Calculated properties

- Zr3Te2S [R32]: PET-MAD-S 1.6 (machine-learned potential) bulk modulus 104 GPa